{"formula": "WMoC2", "sg": "Pmm2", "case": "-0.8% uniaxial strain along [010]", "xc": "SevenNet-0 (machine-learned potential)", "average volume per atom [Å³/atom]": 10.5}
{"formula": "Co₂Al₅", "sg": "C2/m, #12", "case": "+1.6% biaxial strain in the (100) plane", "xc": "rev-vdW-DF2", "DOS within ~0.2 eV of E_F [states/eV per atom]": 0.428}
{"formula": "Mn₂SnSi", "sg": "P6̄m2, #187", "xc": "DFT (PBEsol)", "crystal density [g/cm^3]": 6.823, "average nearest-neighbor distance [Å]": 2.486, "lattice parameter along the a axis [Å]": 5.128, "cell parameter along the c axis [Å]": 8.229, "Mn-site bond length averaged over the 10 nearest neighbours [Å]": 2.553}
{"formula": "La₂FeAlO₆", "sg": "I4/m, #87", "case": "-1.5% biaxial strain in the (110) plane", "xc": "MACE-MPA-0 (machine-learned potential)", "elastic strain energy [meV atom⁻¹]": 4.776, "average of the two in-plane principal stresses (tension taken as positive) [GPa]": -4.384}
{"formula": "InGa2Al2N5", "sg": "R3m", "case": "-1.5% uniaxial strain along [1-100]", "xc": "DFT (PBEsol)", "lattice parameter along the a axis [Å]": 3.177, "cell parameter along the c axis [Å]": 39.75, "crystal density [g/cm^3]": 5.368, "average nearest-neighbor distance [Å]": 1.927, "shortest Al–neighbor distance in the first coordination shell [Å]": 1.861, "longest center-to-vertex distance in the Al coordination polyhedron [Å]": 1.939}
{"formula": "Hf₂WC₃", "sg": "I4/mmm, #139", "xc": "MACE-MPA-0 (machine-learned potential)", "average volume per atom [Å³/atom]": 11.7}
{"formula": "WSi₂", "sg": "P6/mmm, #191", "xc": "DFT (r2SCAN)", "crystal density [g/cm^3]": 9.668, "average nearest-neighbor distance [Å]": 2.513, "lattice parameter along the a axis [Å]": 4.298, "cell parameter along the c axis [Å]": 2.576, "minimum pair distance r_min around W sites [Å]": 2.576, "experiment": "WSi2 (C11b, I4/mmm): density = 9870 kg/m³"}
{"formula": "Zr3Ti4N7", "sg": "R3m", "case": "+3% uniaxial strain along [0001], other dimensions held", "xc": "DFT (PBE)", "DOS within ~0.4 eV of E_F [states/eV per atom]": 0.413, "elastic strain energy [meV atom⁻¹]": 12.64, "longitudinal stress in uniaxial tension (+) or compression (−) [GPa]": 12.56}
{"formula": "hexagonal La₂O₂S", "case": "+2.4% biaxial strain in the (11-20) plane, other dimensions held", "xc": "HSE06@PBE", "calculated band gap E_g [eV]": 4.12}
{"formula": "ErNbMo₄", "sg": "F4̄3m, #216", "xc": "DFT (PBEsol)", "lattice parameter along the a axis [Å]": 7.513, "crystal density [g/cm^3]": 10.09, "average nearest-neighbor distance [Å]": 2.807, "shortest Nb–neighbor distance in the first coordination shell [Å]": 3.114, "longest center-to-vertex distance in the Nb coordination polyhedron [Å]": 3.253}
{"formula": "VCuCl₂F", "sg": "C2/m, #12", "case": "at 1.5 GPa", "xc": "DFT (PBEsol)", "remark": "doubtful: it relaxed to a cell whose proportions differ from the given one's by over 8%", "net magnetization [μB per atom]": 0.00}
{"formula": "Sn4S3Se", "sg": "Imm2", "case": "-2% uniaxial strain along [100]", "xc": "rev-vdW-DF2", "elastic strain energy [meV atom⁻¹]": 2.151, "longitudinal stress in uniaxial tension (+) or compression (−) [GPa]": -1.334}
{"formula": "SiO₂", "sg": "P6₃22, #182", "case": "+1.2% biaxial strain in the (0001) plane", "xc": "Tersoff (force field)", "lowest optical-branch frequency at the BZ center (negative for an imaginary mode) [1/cm]": -188.6}
{"formula": "GaAlSb2", "sg": "P-4m2", "xc": "optB88-vdW", "compression modulus [GPa]": 46}
{"formula": "ErNi₂Al₃", "sg": "P6/mmm, #191", "xc": "DFT (PBE)", "lattice parameter along the a axis [Å]": 8.972, "cell parameter along the c axis [Å]": 4.058, "experiment": "a = 9.01, c = 4.049 Å (HoNi2.6Ga2.4 type)"}
{"formula": "Zr3Si3N8", "sg": "R3", "xc": "DFT (PBEsol)", "electron band mass [m0]": 1.06}